IrF6* → IrF5* + F* on Ir(111) already carrying 4.8 × 10¹⁴ C2H5/cm², 1.03 nm² of surface per periodic cell; harmonic transition-state theory on r²SCAN+rVV10//rev-vdW-DF2 (remark: the same calculation in rev-vdW-DF2 missed its lab check on clean surfaces' barriers; may be too fast, as any rise to the separated fragments isn't counted); log10 k_fwd (s⁻¹) at 200 °C: 4.7; log10 k_fwd (s⁻¹) at 300 °C: 6.0; log10 k_fwd (s⁻¹) at 400 °C: 7.0; common logarithm of the reaction probability per surface collision from the gas phase at 300 °C, layer blocking not included: 0.0